DFT results

Task: estimate the HSE result for Be3CdTe4 (I-42m, tetragonal).
Answer: computed least direct gap 2.75 eV, computed band gap with spin-orbit coupling 2.43 eV, density 5.37 g/cm³ and energy above competing phases 46 meV/atom

Q: What does r²SCAN give for a (20-21)-oriented As2Ga2Sr surface (P63/mmc, hexagonal) (remark: may be polar)?
A: The surface energy is 0.8 J/m².